Calculated properties

Calculations on Pt (0 0 1) (9.9 Å thick film) with r²SCAN (remark: doubtful: it includes the strain energy of another functional's geometry) yield a surface formation energy of 2.05 J/m^2. In the lab, Pt (Fm-3m) shows a mean surface energy of 2.28 J/m² (polycrystal).
Calculations on an Ag atom occupying a Ru lattice site in Al$_2$RuNb in I$\bar{4}$m2 (1 in every 8 substituted) with PET-OMat-S (machine-learned potential) yield a substitutional energy of 1.31 eV.
With r2SCAN+D3(BJ), we obtain for LaSO (1 1 0) in Cmce (8.0 Å thick film) a computed minimum vertical band gap of 2.386 eV.
Calculations on ordered Al$_{0.75}$In$_{0.25}$P$_{0.25}$As$_{0.75}$ in Pm with PBEsol yield an average distance d$_{avg}$ from In to the 4 nearest atoms of 2.574 Å and an average distance d$_{avg}$ from Al to the 4 nearest atoms of 2.447 Å.
With PBE, we obtain for B2 AlRu (1 1 0) in Pm$\bar{3}$m (6.3 Å thick film) a DOS near E$_F$ (about ±0.2 eV) of 0.889 states/eV per atom.
Calculations on Sc$_2$PBrCl$_2$ in P4/mmm with PBE+rVV10L (remark: doubtful: it includes the strain energy of another functional's geometry) yield an E$_f$ of -1.56 eV atom⁻¹.
With PBEsol, we obtain for neutral Na on the Nb site in ordered NaTa$_{0.5}$Nb$_{0.5}$O$_3$ in R$\bar{3}$ (40-atom supercell, referenced to the pure elements) (remark: doubtful: it includes the strain energy of another functional's geometry) a formation enthalpy of 13.44 eV.
Calculations on rock-salt CsH in Fm$\bar{3}$m with optB88-vdW yield a computed band gap of 2.31 eV. In experiments on it, the band gap is 4.4 eV (at zero pressure).
With PET-OMAD-S (machine-learned potential), we obtain for PdPtSi$_2$ in Pmn2$_1$ (remark: without LO-TO splitting) a highest phonon wavenumber at q = 0 (without LO–TO splitting) of 396 cm^-1.
Calculations on a 2D slab of ordered SnS$_{0.6}$Se$_{1.4}$ in Cm (number of layers: 1) with PBE+D3(BJ) yield a computed minimum vertical band gap of 0.806 eV.
Calculations on ordered W$_{0.25}$Mo$_{0.75}$ (0001) in R$\bar{3}$m (3.7 Å thick film) with PBE yield a work function φ of 4.08 eV.
Calculations on a 2D slab of ordered GaTe$_{0.5}$Se$_{0.25}$S$_{0.25}$ with revPBE+D3 (remark: doubtful) yield an E$_{vac}$ − E$_{VBM}$ of 4.66 eV.
With PBEsol, we obtain for the (100) surface of PdNiGe2 in Pmn21 (5.3 Å film) a mean nearest-neighbour distance of 2.355 Å, a film thickness (nucleus to nucleus) of 3.546 Å and a shortest interatomic distance d$_{min}$ of 2.297 Å.
With r2SCAN+D3(BJ), we obtain for a neutral S monovacancy (site 8 of 8) in Sn$_3$HfS$_8$ in Cm (supercell of 24 atoms) (remark: doubtful) a net spin magnetisation per cell of 0.192 μB and a maximum local spin moment of 0.021 μB.
With MACE-MPA-0+D3(BJ) (machine-learned potential), we obtain for NbYO$_4$ in P2/c a min. optical phonon freq. at Γ (imag. as negative) of 134.7 cm^-1.
Calculations on a neutral O interstitial in Al2InGaO6 in P-3m1 (30-atom cell) with HSE06@PBE yield a computed largest energy gap near the Fermi level of 4.189 eV and a computed HOMO-LUMO energy gap ΔE$_{HL}$ of 4.189 eV.